First-principles data

## diamond cubic Si [Fd-3m], Pt on Si's site, charge +1, spin 1/2, about C3v symmetry, nucleus: Si with 4 Si at 2.35 to 2.37 Å, 7.79 Å from the atom with the most spin, mean of 3 alike
HSE06 hybrid DFT results
remark: the isotropic part lacks core polarization
isotropic ²⁹Si hyperfine coupling a: -9.27 MHz
axial ²⁹Si hyperfine coupling b (A∥ = a + 2b): -2.06 MHz

## dimerized Si0.5Ge0.5(100) (2×1) precovered with one H per dimer atom and loaded with an additional 3.3 HCl per nm², recoil ejection of GeH2 from the surface, center-of-mass impulse on GeH2 along the outward normal, with its Ge atom 3.37 Å below the highest atom and 2 Ge-Ge bonds to the substrate, cell area 1.22 nm², T = 0 K
PBEsol on r2SCAN geometries results
remark: not checked against measurements
frozen-atom removal energy (to take neutral GeH2 far away with every atom frozen): 4.23 eV